Calculated properties

CoNiAl$_{2}$ in P4/mmm was studied in LAK (remark: doubtful: it includes the strain energy of another functional's geometry), where its formation enthalpy equals -0.54 eV/atom.